Computed values

r²SCAN+rVV10 predicts that Ni(111) on TeO2(101) (paratellurite structure) (remark: this method failed its lab check) has a separation work of 1.39 J m-2, a min(W_sep, 2γ_metal) of 1.39 J m-2 and a Young's contact angle of 116 °. r²SCAN+rVV10 gives a fcc Co (100)/ZnSe (100) stack (remark: this method failed a lab check: work of separation) an ideal work of separation (W_sep) of 1.90 J m-2.